Calculated properties

- molybdenum disilicide (MoSi$_{2}$) (I4/mmm), Si-rich by 0.2 at.%: r²SCAN + transition-state theory with r²SCAN vibrations (remark: this method missed its lab check on diffusion in compounds; a lower path may exist; may not be converged with the cell's size) local Arrhenius slope −k$_{B}$ ∂ln D/∂(1/T) at 300 °C for net-transport, non-tracer D of whole formula units along c 6.61 eV, log10[D$_{f}$.u. (cm² s⁻¹)] for net mass transport, not tracer diffusion, at 100 °C, ∥ c -91.0, log10[D$_{f}$.u. (cm² s⁻¹)] for net mass transport, not tracer diffusion, at 300 °C, ∥ c -59.8, log10[D$_{f}$.u. (cm² s⁻¹)] for net mass transport, not tracer diffusion, at 400 °C, ∥ c -51.2, D$_{0}$,c(formula unit), net transport, not tracer 0.02 cm²/s, activation volume of the effective mass-transport diffusion coefficient of complete formula units, non-tracer, ∥ c 0.10 atomic volumes